Simulation summary

HISS gives an In vacancy in the interfacial region between Al2O3 and the As-terminated In0.5Ga0.5As(001) substrate (8.4 Å into the In0.5Ga0.5As from interface 2, lower As-terminated (001) In0.5Ga0.5As surface against Al2O3, 4 As nearest neighbours) (remark: one site in one model; a metastable level in HSE06; the defect moves or rebonds away from this site; the same calculation in HSE06 missed its lab check) a Fermi level position above the In0.5Ga0.5As VBM where the stable charge state changes between +3 and +2 of 0.46 eV. HSE06 gives near-interface P vacancy in a pseudomorphic In0.5Ga0.5As/InP(001) heterostructure (interface 1, 5.2 Å into InP, 4×In coordination) (remark: one site in one model; one charge is only metastable; this method missed its lab check) a Fermi level position above the In0.5Ga0.5As VBM where the stable charge state changes between +3 and +2 of -0.04 eV, an EC − Et (+3/+2, In0.5Ga0.5As) of 0.56 eV, a Fermi level position above the InP VBM where the stable charge state changes between +3 and +2 of 0.42 eV, an EC − Et (+3/+2, InP) of 0.90 eV, a Fermi level position above the In0.5Ga0.5As VBM where the stable charge state changes between +3 and +1 of -0.24 eV and an EC − Et (+3/+1, In0.5Ga0.5As) of 0.75 eV.